Formula  Symmetry  Case  Functional  Remark  Result
SiTe3  P4/mmm, #123  -  LDA  doubtful  density of states within about 0.2 eV of the Fermi level 0.477 states/eV per atom; mean Fermi velocity 9.552 10⁵ m/s
Ca3NiMnO6  R-3c, #167  -  r²SCAN  not the ground state; doubtful: two programs disagree under PBEsol  onset of strong absorption (10 per μm) 3.310 eV; reflectance at 589 nm 17.49 %; refractive index at 589 nm 2.438
NiTa2Ge2  C2/m, #12  -  r²SCAN  -  density of states within about 0.2 eV of the Fermi level 0.219 states/eV per atom
C7H8Se  P2_1, #4  pressurized to 1 GPa  r²SCAN+D3(BJ)  -  lowest optical phonon at the zone centre (negative if imaginary) 37.33 cm⁻¹